Computed values

compound, case, functional, remark, "Ga 2p3/2 core ionization energy (vacuum-level reference, calibrated using one measured peak) [eV]"
amorphous InGaZnO4 surface at a coverage of 6.9 OH per nm², surface Ga atom (bonded to 4 O; 2.5 Å below the surface's top heavy atom; one of 2 alike), PBEsol ΔSCF on r2SCAN+rVV10 geometries, "its lab check passed, but had no case like this; one small patch, and a learned potential made the glass; the surface is metastable, as it has a lower form; its calibration, in a metal, may not carry over", 1122.01